{"compound": "an extra Sn atom in hydrogenated amorphous silicon carbonitride (SiCN:H) with 21% H", "system": "mean over cells' lowest sites", "method": "DD-PBE0 on r²SCAN geometries", "remark": "not checked against measurements; the glass is a bond-switching model; the guest binds to a flaw of the glass in some cells", "(+2/0) charge transition level above the VBM [eV]": 1.85}
{"compound": "t-HfO2", "system": "Gd(Hf) defect", "method": "DD-RSH-CAM", "remark": "set by a bond between the host's own atoms, which hardly bind the guest; this method missed its lab check; 4f levels left out", "(+1/-1) charge transition level above the VBM [eV]": 2.14, "(+1/-1) charge transition level below the CBM [eV]": 5.21}
{"compound": "interstitial In in amorphous HfO2", "system": "mean over cells' lowest sites", "method": "r²SCAN", "remark": "not checked against measurements; a learned potential made the glass", "(+3/+1) charge transition level above the VBM [eV]": 2.49}
{"compound": "ZrSiO4", "space_group": "I4_1/amd", "system": "B(O) defect", "method": "DD-RSH-CAM", "(+1/-1) charge transition level above the VBM [eV]": 5.63, "(+1/-1) charge transition level below the CBM [eV]": 2.37, "(-1/-2) charge transition level above the VBM [eV]": 6.32, "(-1/-2) charge transition level below the CBM [eV]": 1.68}